Formula & Space group & System & Functional & Remark & Result \\
\hline
iridium monoboride & Cmcm & (1 0 0) surface, d$_{slab}$ = 8.1 Å & HSE06 & - & electronic DOS in a window of about ±0.2 eV centered on the Fermi energy 0.205 states/eV per atom \\
La$_3$Co$_2$Ge$_4$ & C2/m & - & HSE06 & - & electronic DOS in a window of about ±0.2 eV centered on the Fermi energy 0.313 states/eV per atom \\
WFe$_5$Al$_4$ & P4/mmm & (1 1 0) surface, d$_{slab}$ = 8.1 Å & PBEsol & - & electronic DOS in a window of about ±0.2 eV centered on the Fermi energy 0.863 states/eV per atom; DOS spin polarization near E$_F$ -41.96 %; maximum local spin moment 2.064 μ_B \\
MgPd$_2$Ga & Fm$\bar{3}$m & (1 1 0) surface, d$_{slab}$ = 8.7 Å & BLYP & - & electronic DOS in a window of about ±0.2 eV centered on the Fermi energy 0.415 states/eV per atom \\
Zr$_2$Pt$_2$Ga & C2/c & (0 1 0) surface, d$_{slab}$ = 5.6 Å & HSE06 & - & electronic DOS in a window of about ±0.2 eV centered on the Fermi energy 0.545 states/eV per atom \\
Ag$_2$Cu$_2$In & R$\bar{3}$m & (10$\bar{1}$1) surface, d$_{slab}$ = 10.0 Å & LDA & - & electronic DOS in a window of about ±0.2 eV centered on the Fermi energy 0.283 states/eV per atom \\
SrIrNiZn & - & (11-20) film, approx. thickness 8 Å, Co instead of the outermost Ir & vdW-DF2 & - & electronic DOS in a window of about ±0.2 eV centered on the Fermi energy 0.908 states/eV per atom; DOS spin polarization near E$_F$ -28.75 %; maximum local spin moment 1.502 μ_B \\
AgCu$_5$Zn$_4$ & P4/mmm & (1 0 1) surface, d$_{slab}$ = 11.4 Å & HSE12s & doubtful: the k-mesh, or the interpolation on it, may be too coarse & electronic DOS in a window of about ±0.2 eV centered on the Fermi energy 0.242 states/eV per atom \\